Simulation summary

An O atom (neighbours Ga at 1.88 Å (which has 4 O), In at 2.06 Å (5 O), In at 2.10 Å (5 O); 2.52 Å from the defect) at an O vacancy holding one H (charge -1; as H on metal; the missing O was bonded to 1 In, 1 Ga and 1 Zn; nearest metals In at 1.9 Å, Ga at 2.1 Å, Zn at 2.1 Å, Ga at 2.8 Å and Ga at 3.2 Å) in InGaZnO<sub>4</sub> (amorphous) was studied in r2SCAN (remark: not checked against measurements; a learned potential made the glass; it may ionize in a larger cell; metals trap two of the electrons, and in HSE06 such forms are almost never as stable as charge +1; without the cell's charged background, about 0.2 eV higher per unit of positive charge; with the core hole its sign may differ), where its initial-state ΔBE(O 1s) vs. the O mean in the defect-free film equals 0.03 eV and its change in the atom's initial-state O 1s binding energy on introducing the defect equals -0.59 eV.
An O atom (neighbours Zn at 1.99 Å (which has 4 O), In at 2.09 Å (6 O), In at 2.10 Å (6 O), Zn at 2.11 Å (3 O); 2.53 Å from the defect) at interstitial H (charge -1; as H on metal; nearest metals Zn at 1.6 Å, Zn at 1.9 Å, Zn at 2.6 Å, Ga at 2.8 Å and Zn at 3.2 Å) in amorphous In-Ga-Zn-O (In:Ga:Zn = 1:1:2) was studied in r2SCAN (remark: not checked against measurements; a learned potential made the glass; usually not the lowest form at this charge; without the cell's charged background, about 0.2 eV higher per unit of positive charge; with the core hole its sign may differ), where its initial-state ΔBE(O 1s) vs. the O mean in the defect-free film equals -0.14 eV and its change in the atom's initial-state O 1s binding energy on introducing the defect equals -0.63 eV.
Within r2SCAN, an O atom (bonded to 3 Ga; 3.56 Å from the defect) at an O vacancy holding two H (charge +2; as one H on metal and a hydroxyl; the missing O was bonded to 3 Ga; nearest metals Ga at 1.8 Å, Ga at 1.9 Å, Ga at 2.4 Å, Ga at 3.1 Å and Ga at 3.5 Å) in Ga<sub>2</sub>O<sub>3</sub> (amorphous) (remark: not checked against measurements; a learned potential made the glass; without the cell's charged background, about 0.2 eV higher per unit of positive charge; with the core hole its sign may differ) is found to have an initial-state ΔBE(O 1s) vs. the O mean in the defect-free film of 1.15 eV and a change in the atom's initial-state O 1s binding energy on introducing the defect of 0.29 eV.
An O atom (bonded to 3 Zn; 3.77 Å from the defect) at interstitial H (charge -1; as a hydroxyl; nearest metals Zn at 2.5 Å, Zn at 2.5 Å, In at 2.5 Å, Zn at 2.6 Å and Zn at 2.8 Å) in non-crystalline In-Zn oxide of metal composition In:Zn = 1:2 was studied in r2SCAN (remark: not checked against measurements; a learned potential made the glass; metals trap two of the electrons, and in HSE06 such forms are almost never as stable as charge +1; without the cell's charged background, about 0.2 eV higher per unit of positive charge; with the core hole its sign may differ), where its initial-state ΔBE(O 1s) vs. the O mean in the defect-free film equals -0.09 eV and its change in the atom's initial-state O 1s binding energy on introducing the defect equals 0.19 eV.
An O atom (bonded to 4 In; to 3 In without the defect; 2.86 Å from the defect) at interstitial H (charge -1; as H on metal; nearest metals In at 1.9 Å, In at 2.0 Å, In at 2.8 Å, In at 2.8 Å and In at 3.3 Å) in In<sub>2</sub>O<sub>3</sub> (amorphous) was studied in r2SCAN (remark: not checked against measurements; a learned potential made the glass; usually not the lowest form at this charge; without the cell's charged background, about 0.2 eV higher per unit of positive charge; with the core hole its sign may differ), where its initial-state ΔBE(O 1s) vs. the O mean in the defect-free film equals -0.33 eV and its change in the atom's initial-state O 1s binding energy on introducing the defect equals -0.09 eV.
Within r2SCAN, an O atom (bonded to 2 In and 1 Zn; 3.92 Å from the defect) at interstitial H (charge -1; as H on metal; nearest metals In at 1.9 Å, Zn at 2.0 Å, In at 2.0 Å, Ga at 3.2 Å and In at 3.5 Å) in amorphous In-Ga-Zn-O (In:Ga:Zn = 4:1:1) (remark: not checked against measurements; a learned potential made the glass; usually not the lowest form at this charge; without the cell's charged background, about 0.2 eV higher per unit of positive charge; with the core hole its sign may differ) is found to have an initial-state ΔBE(O 1s) vs. the O mean in the defect-free film of -0.37 eV and a change in the atom's initial-state O 1s binding energy on introducing the defect of 0.01 eV.
An O atom (neighbours Ga at 1.84 Å (which has 3 O), In at 2.13 Å (6 O), In at 2.15 Å (6 O); 3.07 Å from the defect) at an O vacancy (charge 0; the missing O was bonded to 1 In, 1 Ga and 1 Zn; nearest metals Zn at 1.5 Å, Ga at 1.7 Å, In at 2.1 Å, Ga at 2.9 Å and Zn at 3.5 Å) in amorphous In-Ga-Zn-O (In:Ga:Zn = 2:1:1) was studied in r2SCAN (remark: not checked against measurements; a learned potential made the glass; with the core hole its sign may differ), where its initial-state ΔBE(O 1s) vs. the O mean in the defect-free film equals -0.26 eV and its change in the atom's initial-state O 1s binding energy on introducing the defect equals -0.47 eV.
Within r2SCAN, an O atom (bonded to 2 In, 1 Ga and 1 Zn; 3.74 Å from the defect) at an O vacancy holding two H (charge 0; as two H on metals; the missing O was bonded to 3 In and 1 Ga; nearest metals Ga at 1.9 Å, In at 2.3 Å, In at 2.6 Å, In at 2.6 Å and Ga at 3.3 Å) in amorphous In-Ga-Zn oxide (In:Ga:Zn = 2:1:2) (remark: not checked against measurements; a learned potential made the glass; with the core hole its sign may differ) is found to have an initial-state ΔBE(O 1s) vs. the O mean in the defect-free film of 0.39 eV and a change in the atom's initial-state O 1s binding energy on introducing the defect of 0.01 eV.
An O atom (bonded to 2 In and 1 Zn; 2.70 Å from the defect) at an O vacancy holding two H (charge 0; as two H on metals; the missing O was bonded to 3 In and 1 Ga; nearest metals Ga at 1.8 Å, In at 2.3 Å, In at 2.7 Å, In at 2.7 Å and In at 3.4 Å) in amorphous In-Ga-Zn-O (In:Ga:Zn = 3:1:1) was studied in r2SCAN (remark: not checked against measurements; a learned potential made the glass; with the core hole its sign may differ), where its initial-state ΔBE(O 1s) vs. the O mean in the defect-free film equals -0.31 eV and its change in the atom's initial-state O 1s binding energy on introducing the defect equals -0.13 eV.
Within r2SCAN, an O atom (bonded to 4 In; 3.72 Å from the defect) at interstitial H (charge -1; as a hydroxyl; nearest metals Ga at 2.4 Å, Zn at 2.5 Å, Ga at 2.8 Å, Ga at 2.9 Å and In at 3.0 Å) in amorphous In-Ga-Zn-O (In:Ga:Zn = 4:2:3) (remark: not checked against measurements; a learned potential made the glass; it may ionize in a larger cell; metals trap two of the electrons, and in HSE06 such forms are almost never as stable as charge +1; includes a lasting rearrangement of the glass; without the cell's charged background, about 0.2 eV higher per unit of positive charge; with the core hole its sign may differ) is found to have an initial-state ΔBE(O 1s) vs. the O mean in the defect-free film of 0.30 eV and a change in the atom's initial-state O 1s binding energy on introducing the defect of -0.04 eV.